Calculated properties

Crystal	Symmetry	System	Method	Remark	Result
LaPtInGa2	#22	-	HSE06 hybrid DFT	-	mean atomic volume 21 Å³ per atom
Sr5MgS6	C2/m	+2.4% uniaxial strain along [010]	PET-OMat-S (machine-learned potential)	without LO-TO splitting	highest phonon wavenumber at q = 0 (without LO–TO splitting) 253 cm-1
Cu3Au-type TaIr3	-	at a pressure of 4 GPa	HISS	-	electronic density of states near the Fermi level (within about 0.2 eV) 0.187 states/eV per atom; Fermi velocity averaged over the Fermi surface 8.896 10⁵ m/s
YInSi2O7	#5	-	DFT (PBEsol)	-	hole conductivity effective mass (directional harmonic mean) 2.355 m0; G_H 58.85 GPa; Young's modulus (Voigt–Reuss–Hill average) 155.7 GPa; max. Γ phonon freq. (computed cell) 1064 cm-1; formation energy referenced to the C2/m phases of In2Si2O7 and Y2Si2O7 5.561 meV atom⁻¹; Poisson's ratio from the Hill-averaged bulk and shear moduli 0.323
V2Zn5Fe	#21	-	DFT (PBEsol)	doubtful: it relaxed to a cell whose proportions differ from the given one's by over 8%	lowest optical phonon frequency at Γ (imaginary shown as negative) 49.61 cm-1
ordered AlAs0.2Sb0.8	#160	-	DFT (PBEsol)	-	mean atomic volume 28 Å³ per atom
WTi5C3N3	P4mm	-	PET-MAD-S 1.6 (machine-learned potential)	-	mean atomic volume 10 Å³ per atom
ZrTaNbSi6	#3	-	PET-OMAD-S (machine-learned potential)	-	lowest optical phonon frequency at Γ (imaginary shown as negative) 117.4 cm-1
NiCuSb2	#164	-	DFT (PBEsol)	-	formation enthalpy -0.2 eV/atom
Hf3TeSe5	#157	-	rev-vdW-DF2	-	mean atomic volume 26 Å³ per atom
Tl2PdHgBr6	C2/m	-	DFT (PBEsol)	-	conduction-band effective mass 1.29 m0
Na2MgZrSe4	P2/m	-	MS0	-	mean atomic volume 23 Å³ per atom
RhCu2Ga	P4/mmm	-	OFR2	-	electronic density of states near the Fermi level (within about 0.2 eV) 0.224 states/eV per atom; Fermi velocity averaged over the Fermi surface 6.690 10⁵ m/s
GaAl4P3As2	R3m	-	MVS	-	hole conductivity effective mass (directional harmonic mean) 0.359 m0
β-CuAlO2	-	-	DFT (PBEsol)	-	lowest optical phonon frequency at Γ (imaginary shown as negative) 67.12 cm-1
Ti2MoTe6	#12	-	HSE06 hybrid DFT	-	electronic density of states near the Fermi level (within about 0.4 eV) 0.459 states/eV per atom
AgInGa4Te4Se4	#111	-	DFT-LDA	doubtful: the gap is so narrow that the bands may be inverted	conduction-band effective mass 0.05 m0
Au2SnGeAs2	P1	-	DFT (PBEsol)	-	mean atomic volume 23 Å³ per atom
GeSi2C2Sn	#156	sheared by +3.6% between the [1-100] and [11-20] axes	HSE12s	-	theoretical band gap 0.0 eV
ordered Mg0.5Cd0.5O	#160	at a pressure of 2 GPa	HSE06 hybrid DFT	-	theoretical E_g^dir 2.191 eV
H4SnP2F2	#12	under biaxial strain of -3% in the (001) plane	r2SCAN+D3(BJ)	-	total energy per atom referenced to zero strain 5.626 meV atom⁻¹; average in-plane normal stress (+ tensile, − compressive) -2.204 GPa
Mn2AlIn	P4/mmm	-	r2SCAN+rVV10	-	net spin moment 1.7 μB per atom
Sr3As2	#164	-	DFT-LDA	-	second-order elastic constant C13 31.00 GPa; second-order elastic constant C33 43.65 GPa; second-order elastic constant C44 29.36 GPa; Poisson's ratio from the Hill-averaged bulk and shear moduli 0.292; v_L (polycrystal) 3.872 km/s; polycrystalline transverse sound velocity 2.098 km/s
Hg2Zn2Se3Te	#8	under biaxial strain of +1.2% in the (001) plane	r2SCAN meta-GGA	-	lowest optical phonon frequency at Γ (imaginary shown as negative) 22.23 cm-1